Computed values

When Au1 Cs1 Te1 (No. 51) is calculated with r2SCAN meta-GGA, the D_calc is 6.18 g cm⁻³, the signed distance to the hull of all other phases (positive above) is -53 meV/atom and the cohesive energy Ec is 2.95 eV/atom.

When O6 V1 Y3 (No. 206) is calculated with r2SCAN+U, the D_calc is 5.00 g cm⁻³ and the signed distance to the hull of all other phases (positive above) is 96 meV/atom.

When Bi2O3 (P21/c) is measured, the cohesive energy is 1735.6 kJ/mol (298.15 K, enthalpy of atomisation at 298 K). When Bi2O3 (bismite, P21/c) is measured, the density is 9.37 g/cm³. When alpha-Bi2O3 (No. 14) (treated as non-magnetic) is calculated with r2SCAN meta-GGA, the D_calc is 9.27 g cm⁻³ and the cohesive energy Ec is 3.90 eV/atom.

In experiments on PdSb (P63/mmc), the density is 9.37 g/cm³ (sudburyite). We ran r2SCAN meta-GGA on sudburyite (PdSb) (P63/mmc) and found that its D_calc is 9.17 g cm⁻³, its signed distance to the hull of all other phases (positive above) is -33 meV/atom, its cohesive energy Ec is 3.74 eV/atom and its DOS at the Fermi level is 0.41 per eV per atom.